Formula & Space group & Case & Method & Density of electronic states g(E) within roughly 0.2 eV on either side of the Fermi level [states/eV per atom] & Spin polarisation near the Fermi level [%] & Largest on-site spin moment [μB] \\
\hline
Mn$_6$ZnGe & P4/mmm & on the lattice of Mn6SnGe & DFT-PBE & 1.327 & -18.64 & 2.382 \\